Computed values

HSE06 on r2SCAN geometries gives an O atom (bonded to 1 In, 1 Ga and 2 Zn; 3.33 Å from the defect) at interstitial H (charge -1; as H on metal; nearest metals Zn at 1.6 Å, Zn at 1.7 Å, In at 3.2 Å, In at 3.4 Å and Zn at 3.4 Å) in amorphous InGaZnO4 of low density (5.53 g/cm³) (remark: such values missed their lab check; a learned potential made the glass; usually not the lowest form at this charge) an oxygen-17 quadrupolar coupling C_Q of 1.34 MHz.